RPBE on r²SCAN geometries run on Ni on Ta's site in amorphous Ni50Ta50, mean over sites (remark: not checked against measurements; a learned potential made the glass; only 2 sites gave a value; sites were chosen for an easy hop of the host's atom) finished: attractive interaction energy with a neighbouring Ta vacancy (negative if repulsive) = -0.42 eV, migration energy for exchange with a neighbouring Ta vacancy = 0.52 eV
PBEsol on r²SCAN geometries run on Ta-site Pt in amorphous Ta₅₀Si₂₀N₃₀, mean over sites (remark: not checked against measurements; a learned potential made the glass; sites were chosen for an easy hop of the host's atom) finished: attractive interaction energy with a neighbouring Ta vacancy (negative if repulsive) = 0.16 eV
r²SCAN run on Ta-site Be in amorphous Ru₃₇Ta₃₇N₂₆, mean over sites (remark: not checked against measurements; a learned potential made the glass; some hops differ from the host atom's; only 2 sites gave a value; sites were chosen for an easy hop of the host's atom) finished: attractive interaction energy with a neighbouring Ta vacancy (negative if repulsive) = 0.52 eV
r²SCAN run on Ta-site Sn in amorphous Ni₅₀Ta₅₀, mean over sites (remark: not checked against measurements; a learned potential made the glass; only 2 sites gave a value; sites were chosen for an easy hop of the host's atom) finished: attractive interaction energy with a neighbouring Ta vacancy (negative if repulsive) = 0.56 eV, migration energy for exchange with a neighbouring Ta vacancy = 0.26 eV